| crystal | space group | theory | magnetic moment per atom [Bohr magnetons per atom] |
|---|---|---|---|
| lithium tetrasilicate | No. 2 | DFT (r2SCAN) | 0.0 |
| TeSe₂ | No. 5 | DFT (r2SCAN) | 0.0 |
| Cd₂₆AgSe₂₆At | No. 160 | HSEsol | 0.0 |
| Al₂GaTe₃ | No. 12 | r2SCAN+rVV10 | 0.0 |
| Fe20Ge3B6 | Fm-3m | DFT (r2SCAN) | 1.7 |
| InPt₃Pd₄ | No. 12 | DFT (r2SCAN) | 0.0 |
| LiSc₁₂N₆H₁₁F₃₀ | No. 1 | DFT (r2SCAN) | 0.0 |
| AlInHgS₄ | No. 82 | HSE06+D3 | 0.0 |
| ScAu2Al | Fm-3m | DFT-LDA | 0.0 |
| Mo₃Y₂N₆ | No. 193 | DFT (r2SCAN) | 0.0 |
| PtK₂O₄ | No. 139 | DFT (r2SCAN) | 0.0 |
| Sn₃MgBa₃ | No. 59 | DFT (r2SCAN) | 0.0 |